Computed values

At the r2SCAN+SOC level, a neutral N interstitial in BaPtPd2Ga4 (R-3m) (32-atom cell) shows an electronic density of states near the Fermi level (within about 0.4 eV) of 0.346 states/eV per atom.
According to DFT-PBEsol, Au4Cu2Zn3 (C2/m) has an electronic density of states near the Fermi level (within about 0.4 eV) of 0.270 states/eV per atom, a GH of 30.11 GPa, an E_VRH of 84.63 GPa, a Hill-averaged Poisson ratio of 0.406, a polycrystalline longitudinal elastic wave velocity vl of 3.684 km s⁻¹ and an aggregate shear-wave velocity VS of 1.469 km s⁻¹.
At the DFT-PBEsol level, the Sb_Si defect (4-fold site) in AlCa2Rh4Si3 (C222) (1 out of 9) (remark: doubtful: it relaxed to a cell whose proportions differ from the given one's by over 8%) shows an electronic density of states near the Fermi level (within about 0.4 eV) of 0.439 states/eV per atom.
According to vdW-DF-cx, ScZrSi (P4/nmm) has an electronic density of states near the Fermi level (within about 0.4 eV) of 0.805 states/eV per atom.
According to MS0, MgZr2In (P4/mmm) has an electronic density of states near the Fermi level (within about 0.4 eV) of 0.786 states/eV per atom.
According to vdW-DF3-opt1, RuPt4NiSi4 (Pm) has an electronic density of states near the Fermi level (within about 0.4 eV) of 0.426 states/eV per atom.
According to DFT-HSE06, the neutral V_La defect (12-fold site) in Ag2La2Sn3 (P21/m) (simulation box of 28 atoms) has an electronic density of states near the Fermi level (within about 0.4 eV) of 0.293 states/eV per atom.
At the DFT-r2SCAN level, the Se_P defect in B2Nb5P (I4/mcm) (dopant: Se, 25%) shows an electronic density of states near the Fermi level (within about 0.4 eV) of 0.286 states/eV per atom.